{"formula": "fluorinated m-ZrO2(001), with 7.5 bridging F per nm², after adsorbing 7.5 HF per nm²", "case": "1.07 nm² surface cell", "xc": "r2SCAN+rVV10", "remark": "a rebuilt layer, which a real surface needn't reach; from a provisional projection", "mean ICOHP of the intact back bonds to Zr before the modification (surface O bonded to 2 H of the added atoms) [eV]": -6.53, "mean ICOHP of the intact back bonds to Zr after the modification (surface O bonded to 2 H of the added atoms) [eV]": -2.69}